ferroelectric o-phase (Pca21) Hf0.5Zr0.5O2 (001) layer between two grounded O-terminated IrO2 (100) contacts, 8 cation planes thick, ordered alloy, rutile IrO2 strained to fit the film, abrupt single-domain model, polarization counted from cubic fluorite, polarized from bottom to top, with one O moved from the film's outermost layer into the electrode at the top interface, one per 79 Å², neutral cell; PBEsol with a finer k-mesh on r2SCAN+rVV10 geometries (remark: not checked against measurements; an electrode reconstructed; an unfinished lab check has two electrodes in the wrong order; the film became distorted at an interface); energy to move that O into the electrode 5.12 eV
Σ21 (4-21)[11-2] symmetric tilt grain boundary in fcc Al; r2SCAN meta-GGA; shortest Al-Al distance 2.57 Å
fluorine incorporated in place of oxygen in an amorphous In-Zn-O network (In-to-Zn ratio of 2 to 1), O site, originally CN = 3 with r(O–In) = 2.04, 2.05, 2.11 Å, EC − EF = 0, w.r.t. ½F2 and ½O2; HSE06 (relaxed in HSE06) (remark: a learned potential made the glass; not checked against measurements; one site in one model; the ion has left its site, so it's more like an interstitial near a neutral vacancy); formation energy (charge -1) 0.48 eV
clean (111) surface of copper, surface Cu atom (bonded to 9 Cu, and to O of the adsorbate; 0.1 Å above the adsorbate-free surface's top heavy atom; one of 4 alike) beside intact adsorbed O2, surface coverage 1.14 nm⁻²; r2SCAN ΔSCF on r2SCAN+rVV10 geometries; core-level Cu 2p3/2 binding energy (from the Fermi level, calibrated to one measured line) 932.34 eV; core-level Cu 2p3/2 binding-energy shift (relative to the substrate's own line) -0.46 eV; initial-state part of the Cu 2p3/2 shift (relative to the substrate's own line) -0.46 eV; final-state (screening) part of the Cu 2p3/2 shift (relative to the substrate's own line) 0.00 eV
a 5-atom Ag cluster on θ-TaN(0001), with a full layer of NH in the places of the next N, lowest form found, unreacted with the surface; DFT (PBEsol) (remark: the same calculation in r2SCAN+rVV10 missed its lab check; a larger cell may hold a lower, longer shape; an idealized termination); binding energy per atom against isolated adatoms (positive if bound) 1.21 eV; energy to detach one atom as an isolated adatom 1.68 eV; energy per atom relative to the bulk metal 1.37 eV; binding energy per atom against free atoms (positive if bound) 1.71 eV; energy to split into adsorbed clusters of 3 and 2 atoms 1.38 eV
gas-phase dissociation TiMe3 → TiMe2 + CH3; B2GP-PLYP-D3(BJ)//ωB97X-D3(BJ) (remark: not checked against measurements); bond dissociation energy at 0 K 2.70 eV
ZrSi (Cmcm), off-stoichiometric, +0.2 at.% Si; r2SCAN + transition-state theory with r2SCAN vibrations (remark: this method missed its lab check on diffusion in compounds; a lower path may exist); Arrhenius activation energy at 300 °C of the net-transport (not tracer) diffusivity of Zr (along c) 3.15 eV; log10 of the net-transport (not tracer) diffusivity of Zr in cm²/s at 100 °C (along c) -47.9; log10 of the net-transport (not tracer) diffusivity of Zr in cm²/s at 300 °C (along c) -33.1; log10 of the net-transport (not tracer) diffusivity of Zr in cm²/s at 400 °C (along c) -28.9; prefactor of the net-transport (not tracer) diffusivity of Zr (along c) 4e-06 cm²/s; activation volume of the net-transport (not tracer) diffusivity of Zr (along c) 1.04 atomic volumes
free pair of neutral neon and iodine atoms, lowest electronic state found, unrestricted calculation; scalar-relativistic r2SCAN; expectation value of S² (3 Å apart) 0.76